{"formula": "BaAl5", "sg": "P6/mmm", "xc": "DFT (r2SCAN)", "main component V_zz of the EFG tensor at Ba [×10²¹ V/m²]": 3.35, "(V_xx − V_yy)/V_zz at the Ba site": 0.00, "Ba quadrupolar coupling magnitude [MHz]": 19.1, "highest NQR transition frequency for Ba [MHz]": 9.57}
{"formula": "Ag3InTiS4", "sg": "P-43m", "xc": "r2SCAN+rVV10", "main component V_zz of the EFG tensor at Ag [×10²¹ V/m²]": -4.16, "(V_xx − V_yy)/V_zz at the Ag site": 0.00, "main component V_zz of the EFG tensor at In [×10²¹ V/m²]": 0.00, "main component V_zz of the EFG tensor at Ti [×10²¹ V/m²]": 0.00, "main component V_zz of the EFG tensor at S [×10²¹ V/m²]": -2.06, "(V_xx − V_yy)/V_zz at the S site": 0.00}
{"formula": "RbPbBiBr6", "sg": "P-31c", "xc": "r2SCAN+rVV10", "main component V_zz of the EFG tensor at Bi [×10²¹ V/m²]": -0.122, "(V_xx − V_yy)/V_zz at the Bi site": 0.00, "Bi quadrupolar coupling magnitude [MHz]": 1.25, "highest NQR transition frequency for Bi [MHz]": 0.208, "main component V_zz of the EFG tensor at Br [×10²¹ V/m²]": 16.9, "(V_xx − V_yy)/V_zz at the Br site": 0.99}
{"formula": "C2H7CoO8P", "sg": "P2_1/c", "xc": "r2SCAN+U+rVV10", "main component V_zz of the EFG tensor at Co [×10²¹ V/m²]": -11.2, "(V_xx − V_yy)/V_zz at the Co site": 0.46, "Co quadrupolar coupling magnitude [MHz]": 114, "highest NQR transition frequency for Co [MHz]": 23.9, "main component V_zz of the EFG tensor at P [×10²¹ V/m²]": 2.96, "(V_xx − V_yy)/V_zz at the P site": 0.73}
{"formula": "LuRu3B2", "sg": "P6/mmm", "xc": "DFT (r2SCAN)", "main component V_zz of the EFG tensor at Lu [×10²¹ V/m²]": 16.1, "(V_xx − V_yy)/V_zz at the Lu site": 0.00, "Lu quadrupolar coupling magnitude [MHz]": 1358, "highest NQR transition frequency for Lu [MHz]": 291, "main component V_zz of the EFG tensor at Ru [×10²¹ V/m²]": -6.84, "(V_xx − V_yy)/V_zz at the Ru site": 0.73}
{"formula": "YNi2IrB", "sg": "P4/mmm", "xc": "DFT (r2SCAN)", "main component V_zz of the EFG tensor at B [×10²¹ V/m²]": -0.64, "(V_xx − V_yy)/V_zz at the B site": 0.00, "B quadrupolar coupling magnitude [MHz]": 0.626, "highest NQR transition frequency for B [MHz]": 0.313}
{"formula": "Sr2IrAl3", "sg": "P6_3/mmc", "xc": "DFT (r2SCAN)", "main component V_zz of the EFG tensor at Sr [×10²¹ V/m²]": 6.29, "(V_xx − V_yy)/V_zz at the Sr site": 0.00, "Sr quadrupolar coupling magnitude [MHz]": 46.4, "highest NQR transition frequency for Sr [MHz]": 7.73, "main component V_zz of the EFG tensor at Al [×10²¹ V/m²]": -2.76, "(V_xx − V_yy)/V_zz at the Al site": 0.37}
{"formula": "MgRuZn4", "sg": "Immm", "xc": "DFT (r2SCAN)", "main component V_zz of the EFG tensor at Mg [×10²¹ V/m²]": -2.93, "(V_xx − V_yy)/V_zz at the Mg site": 0.39, "Mg quadrupolar coupling magnitude [MHz]": 14.1, "highest NQR transition frequency for Mg [MHz]": 4.11, "main component V_zz of the EFG tensor at Ru [×10²¹ V/m²]": 3.55, "(V_xx − V_yy)/V_zz at the Ru site": 0.63}
{"formula": "BaCu2Zn3", "sg": "Cmcm", "xc": "DFT (r2SCAN)", "main component V_zz of the EFG tensor at Ba [×10²¹ V/m²]": -10.6, "(V_xx − V_yy)/V_zz at the Ba site": 0.06, "Ba quadrupolar coupling magnitude [MHz]": 60.6, "highest NQR transition frequency for Ba [MHz]": 30.3, "main component V_zz of the EFG tensor at Cu [×10²¹ V/m²]": -2.46, "(V_xx − V_yy)/V_zz at the Cu site": 0.43}
{"formula": "LiEuUF8", "sg": "I-4", "xc": "r2SCAN+U", "main component V_zz of the EFG tensor at Li [×10²¹ V/m²]": 0.12, "(V_xx − V_yy)/V_zz at the Li site": 0.18, "Li quadrupolar coupling magnitude [MHz]": 0.119, "highest NQR transition frequency for Li [MHz]": 0.060}
{"formula": "Pd8BiAs2", "sg": "P-1", "xc": "DFT (r2SCAN)", "main component V_zz of the EFG tensor at Bi [×10²¹ V/m²]": 32.4, "(V_xx − V_yy)/V_zz at the Bi site": 0.68, "Bi quadrupolar coupling magnitude [MHz]": 331, "highest NQR transition frequency for Bi [MHz]": 53.0, "main component V_zz of the EFG tensor at As [×10²¹ V/m²]": -5.03, "(V_xx − V_yy)/V_zz at the As site": 0.14}
{"formula": "SrHf(AsO4)2", "sg": "C2/m", "xc": "DFT (r2SCAN)", "main component V_zz of the EFG tensor at Sr [×10²¹ V/m²]": -7.15, "(V_xx − V_yy)/V_zz at the Sr site": 0.72, "Sr quadrupolar coupling magnitude [MHz]": 52.8, "highest NQR transition frequency for Sr [MHz]": 8.41, "main component V_zz of the EFG tensor at Hf [×10²¹ V/m²]": -17.8, "(V_xx − V_yy)/V_zz at the Hf site": 0.34}
{"formula": "ScRh4PdGa2", "sg": "P4/mmm", "xc": "DFT (r2SCAN)", "main component V_zz of the EFG tensor at Sc [×10²¹ V/m²]": -0.17, "(V_xx − V_yy)/V_zz at the Sc site": 0.00, "Sc quadrupolar coupling magnitude [MHz]": 0.909, "highest NQR transition frequency for Sc [MHz]": 0.195, "main component V_zz of the EFG tensor at Rh [×10²¹ V/m²]": -2.06, "(V_xx − V_yy)/V_zz at the Rh site": 0.07}
{"formula": "Nb4VIr5", "sg": "P4/mmm", "xc": "DFT (r2SCAN)", "main component V_zz of the EFG tensor at V [×10²¹ V/m²]": 1.88, "(V_xx − V_yy)/V_zz at the V site": 0.56, "V quadrupolar coupling magnitude [MHz]": 2.37, "highest NQR transition frequency for V [MHz]": 0.490}
{"formula": "ordered La3SiTe1.5S0.5", "sg": "C2/m", "xc": "r2SCAN+rVV10", "main component V_zz of the EFG tensor at Si [×10²¹ V/m²]": 0.29, "(V_xx − V_yy)/V_zz at the Si site": 0.71, "main component V_zz of the EFG tensor at S [×10²¹ V/m²]": -0.86, "(V_xx − V_yy)/V_zz at the S site": 0.26, "S quadrupolar coupling magnitude [MHz]": 1.44, "highest NQR transition frequency for S [MHz]": 0.730}
{"formula": "Hf2NbRu5B2", "sg": "P4/mbm", "xc": "DFT (r2SCAN)", "main component V_zz of the EFG tensor at Hf [×10²¹ V/m²]": 5.91, "(V_xx − V_yy)/V_zz at the Hf site": 0.89, "Hf quadrupolar coupling magnitude [MHz]": 482, "highest NQR transition frequency for Hf [MHz]": 94.4, "main component V_zz of the EFG tensor at Nb [×10²¹ V/m²]": -0.89, "(V_xx − V_yy)/V_zz at the Nb site": 0.00}